First-principles data

Ti₄N (titanium nitride) in Cmmm, #65, (201) slab
functional: PET-MAD
E_ads(H₂O, molecular) (MLIP energies and geometries): -0.92 eV

Ti₃SnC₂ MAX phase(0001)
functional: PET-MAD
E_ads(H₂O, molecular) (MLIP energies and geometries): -0.95 eV

Mg₂B (magnesium boride) in P3̄m1, #164, (0001) slab
functional: PET-MAD
E_ads(H₂O, molecular) (MLIP energies and geometries): -0.52 eV

TmRuSi (thulium ruthenium silicide) in Pnma, #62, (101) slab
functional: PET-MAD
E_ads(H₂O, molecular) (MLIP energies and geometries): -0.98 eV

BaNb7O9 in P4/mmm, (001) surface
functional: PET-MAD
E_ads(H₂O, molecular) (MLIP energies and geometries): -0.89 eV